Simulation summary

At the LAK level, oxygen interstitial in an molybdenum(110)/amorphous Al2O3/molybdenum(110) stack (2.1 Å from the electrode's outer plane at interface 1, 8.9×10¹³ per cm²) (remark: one site in one model; only its sign was checked against measurements) shows a shift of the electron barrier (positive if the effective work function rises) of -0.06 eV. According to DFT-PBEsol, H_O in the TiN(001)/m-HfO2(010)/TiN(001) stack with 7.5 excess O per nm² (2.0 Å from the electrode's outer plane at interface 1, at a site bonded to 1 Hf + 1 Ti, 9.4×10¹³ per cm²) (remark: one site in one model; the defect moves or rebonds away from this site; includes a wider rearrangement of the stack; another form of the defect shifts it differently; only its sign was checked against measurements) has a shift of the electron barrier (positive if the effective work function rises) of -0.07 eV.